First-principles data

Crystal  Space group  Method  Result  measured
wurtzite CdS  P63mc  HISS  computed E$_g$ (HISS) 2.70 eV; computed excess of the smallest direct bandgap over the fundamental bandgap at the HISS level 0.00 eV  band gap = 2.4 eV (bulk)
BaLa$_2$O$_4$  Pnma  SCAN  V/N 18 Å3/atom  -
Ba$_6$SrBi$_3$F$_8$  P4/mmm  PBEsol  shear modulus μ 20 GPa; Young modulus 52 GPa  -
tungsten digermanide (WGe$_2$)  I4/mmm  r2SCAN  ρ 12.10 g/cc; formation energy ΔE$_{cp}$ relative to the most competing phases 129 meV/atom; atomization energy per atom 5.11 eV atom⁻¹; density of states at the Fermi energy 0.20 per eV per atom  density = 12.1 g/cm³ (MoSi2 type, X-ray density, Ge-rich limit of homogeneity range, X-ray powder diffraction)
Ca5(BO3)3F  Cm  r2SCAN, of the electrons alone, at long wavelengths  optical birefringence 0.052; n 1.669  size of the birefringence = 0.053 (single crystal, at 589 nm)
Co$_3$RuBe$_{16}$Al$_3$Si  R3m  r2SCAN with the gap of HSE06, with independent particles  k$_{film}$(365 nm) 2.37; n$_{film}$(365 nm) 4.02  -
HfTiBe$_2$Si$_2$  P$\bar{3}$m1  r2SCAN  formation energy from the elements -0.6 eV atom⁻¹  -
AgBiOS  P4/nmm  r2SCAN+rVV10  ρ 8.63 g/cc; formation energy ΔE$_{cp}$ relative to the most competing phases 8 meV/atom; atomization energy per atom 3.66 eV atom⁻¹  -